Calculated properties

Compound; Symmetry; Case; Functional; Remark; Result; observed
NbN; -; thin film exposing the (10-10) face, thickness ≈ 8 Å, In substituted for the outermost Nb; r2SCAN+SOC; -; N(E) within ~0.2 eV of EF 0.299 states/eV per atom; -
Ge5C7; Cm; -; DFT-PBEsol; -; N(E) within ~0.4 eV of EF 0.191 states/eV per atom; -
Co; Fd-3m; (001)-oriented surface, 7.6 Å thin film; DFT-PBE; -; "N(E) within ~0.2 eV of EF 1.256 states/eV per atom; spin polarisation in the vicinity of the Fermi level -74.59 %; maximum local spin moment 1.907 Bohr magnetons"; -
MgCdZnO3; Imm2; neutral cadmium vacancy, relative to the pure elements, supercell of 30 atoms; MACE-MPA-0 (machine-learned potential); -; formation enthalpy 3.64 eV; -
ZnSe; I-4m2; phosphorus atom occupying a selenium lattice site, doped at 1 in 16, biaxially strained by -1% in the (001) plane; PET-MAD-S 1.6+D3(BJ) (machine-learned potential); -; substitution energy 1.69 eV; -
monoclinic HfO2; P2_1/c; (010)-oriented surface, 10.4 Å thin film; DFT-r2SCAN; -; E_vac − E_VBM 3.80 eV; -
24R-SiC; R3m; N substituting for C (site 5 of 8), 12.5% N; DFT-PBEsol; doubtful; computed widest gap in the density of states around EF 0.975 eV; undoped SiC (24R, R3m): band gap = 2.73 eV (8 K, exciton energy gap)
ordered Sn0.25Si0.25Ge0.5; P3m1; neutral silicon vacancy (next to 3 Ge and 1 Sn), 32 atoms/cell; DFT-PBEsol; -; "average displacement of first-nearest-neighbor atoms away from the defect site -0.489 Å; maximum host-atom displacement 1.973 Å"; -
VSSe; P3m1; two-dimensional crystal, 3 ML; PBE+D3(BJ); doubtful; WF 4.91 eV; -
In3GaSe4; P21/m; sheet, 1 layer; PBE+D3(BJ); -; cleaving energy 0.29 J/m²; -
C15 NbCo2; Fd-3m; neutral Co-on-Nb antisite, 24-atom cell, Nb-rich; DFT-PBE; -; formation enthalpy 0.78 eV; -
ZnSiO3; C2/m; (100)-oriented surface, 5.9 Å thin film; DFT (LDA); -; E_surf 0.13 J/m²; -
Si3CGe2; I-4m2; (100)-oriented surface, 7.2 Å thin film; DFT (LDA); -; WF 4.87 eV; -
sudburyite (PdSb); P6_3/mmc; (11-20)-oriented surface, 8.1 Å thin film; AM05; doubtful: it includes the strain energy of another functional's geometry; E_surf 0.84 J/m²; -
Nb2W3Mo2; C2/m; (100)-oriented surface, 9.9 Å thin film; DFT (LDA); doubtful: the reference from which the result counts may be unsound; E_surf 3.53 J/m²; -
pyrite-type PdSe2; -; (001)-oriented surface, 9.4 Å thin film; DFT-PBE; -; "average nearest-neighbor distance 2.473 Å; z_max − z_min of the slab's atomic positions 7.873 Å; shortest interatomic distance d_min 2.399 Å"; -